Simulation summary

| formula | symmetry | case | theory | remark | result |
|---|---|---|---|---|---|
| OH-terminated a-MoO₃ (4.1 OH/nm²) as a model for molybdenum native oxide | - | reaction O-H* + Hf(NMe2)4 → O-Hf(NMe2)3* + HNMe2 (Hf(NMe2)4 = tetrakis(dimethylamido)hafnium) at a full inhibitor layer of acetic acid (bound by AcOH + OH* → C2H3O2* + H2O; 4.1 per nm²), less one molecule per cell,, 1.46 nm² cell | rev-vdW-DF2//r2SCAN+rVV10 | not checked against measurements; a structure isn't fully relaxed; its electronic state is in doubt; one patch of a glass that a learned potential made; the reference layer relaxed to a lower form | reaction energy (from the separated reactants to the adsorbed products) -2.34 eV |
| gas-phase reaction BiMe2(SiMe3) → BiMe2 + SiMe3 | - | - | a collision-limit estimate on r2SCAN-D4//PBE0-D3(BJ) | not checked against measurements | log10 of an upper bound on the high-pressure rate constant in s⁻¹ (200 °C) -4.3; log10 of an upper bound on the high-pressure rate constant in s⁻¹ (300 °C) -0.3; log10 of an upper bound on the high-pressure rate constant in s⁻¹ (400 °C) 2.5 |
| α-cristobalite SiO2(101) with 4.9 single silanols per nm² | - | etch step (*O)3TiF + HCl(g) → (*O)2TiClF···*OH (HCl adding across the Ti-O back bond; Ti in place of the reacting Si atom), 1.63 nm² cell | r2SCAN+rVV10 | not checked against measurements | adsorption energy before reaction (negative if bound) -0.50 eV; reaction energy (from the separated reactants to the product) -0.40 eV; reaction energy (from the separated reactants to the product, at the best site found) -0.78 eV |
| hydrogen-passivated Si(100)-2×1 surface with a single H on every dimer atom | - | C atom (in C8H11O2Si; bonded to 2 C and Si) of the adsorbed product of the step Si-H* + SiPh(OMe)3 → Si-SiPh(OMe)2* + MeOH, coverage 0.85 per nm² | r2SCAN ΔSCF on r2SCAN+rVV10 geometries | its lab check passed, but had no case like this; the product may have lower forms | core-level C 1s binding energy (from the vacuum level of the adsorbate-free surface, calibrated to one measured line) 288.77 eV |
| Sn at the Σ5 [001] symmetric tilt grain boundary with (210) boundary plane in fcc Rh | - | substituting for Rh, 3.1 solute atoms per nm² | r2SCAN + Landauer transport | this method missed its lab check on pure metals' clean boundaries; may not be converged | specific resistance added to the clean boundary's 0.16 fΩ m²; specific resistance 0.469 fΩ m²; mean electron reflection probability 52.5 %; Landauer conductance per area 1.119 ×10¹⁵ S/m² |
| solid Fe(tBu-amd)2 | - | molecular crystal, space group Aea2, 2 formula units per primitive cell | r2SCAN+rVV10//rev-vdW-DF2 | the same calculation in rev-vdW-DF2 missed its lab check on differences between like compounds; melting and decomposition are ignored; a very soft mode may overstate the entropy and pressure | log10 of the vapor pressure in Pa (25 °C) -3.6; log10 of the vapor pressure in Pa (50 °C) -1.8; log10 of the vapor pressure in Pa (100 °C) 1.1; log10 of the vapor pressure in Pa (150 °C) 3.3; sublimation temperature at a vapor pressure of 1 Torr 394 K |
| wurtzite GaN with Sc on 33.3% of the cation sites | - | (0001) film at +3% biaxial strain, one quasi-random Ga32Sc16N48 cell, uniform polarization reversal through the layered hexagonal structure | r2SCAN | - | spontaneous polarization (half the charge switched along c) 100.4 μC/cm² |
| zinc-blende InP | F-43m | interstitial Li, in the lowest form on its migration path | HSE06 | the same calculation in r2SCAN missed its lab check | isotropic principal value of the elastic dipole (positive if it expands the crystal) (charge +1, Fermi level at the valence band top) 3.5 eV |